Simulation summary

| formula | space group | system | theory | remark | substitution energy [eV] |
|---|---|---|---|---|---|
| Cu3Au-type PtCu3 | - | W(Pt) center, 1 of 8 replaced | r²SCAN+rVV10 | - | 2.7 |
| Sn2S3Te | P3m1 | Ge substituting for Sn (next to 3 S and 3 Te), 1 in 8 | rev-vdW-DF2 | - | 0.5 |
| LN-type ZnTiO3 | - | Bi(Ti) center, 1 of 8 replaced | SCAN+rVV10 | doubtful: it includes the strain energy of another functional's geometry | 8.4 |
| HfV3O8 | Pmmm | In substituting for V (site 1 of 3), 1 in 9 | r²SCAN | - | 2.9 |
| TiMo2 | #139 | Hf(Ti) center, 1 of 9 replaced | r²SCAN | - | 0.3 |
| TiMo3S2Te6 | #156 | Se(Te) center (site 1 of 6), 1 of 24 replaced | MACE-MPA-0 (machine-learned potential) | doubtful: it includes the strain energy of another functional's geometry | -0.9 |
| Zr3Sn | #221 | As(Sn) center, 1 of 8 replaced | r²SCAN+SOC | doubtful: it includes the strain energy of another functional's geometry | -0.2 |
| PtCu3Al3 | R3m | Hg substituting for Al (next to 9 Al and 3 Pt), 1 in 12 | GGA-PBEsol | - | 1.3 |
| ordered Cd0.25Hg0.25Zn0.5Se | #1 | Cu(Zn) center (site 2 of 2), 1 of 8 replaced | r²SCAN+rVV10+SOC | doubtful: it includes the strain energy of another functional's geometry | 1.7 |
| Ga3AlN3P | Pm | As substituting for N (site 1 of 3), 1 in 12 | PBEsol+D3 | doubtful: it includes the strain energy of another functional's geometry | 2.2 |
| Bi2WO6 | #41 | Mo(W) center, 1 of 4 replaced | PET-OMAD-S (machine-learned potential) | - | 0.8 |
| scheelite-type ScVO4 | I41/a | Re substituting for V, 1 in 8 | r²SCAN | doubtful: two programs disagree under PBEsol | 4.2 |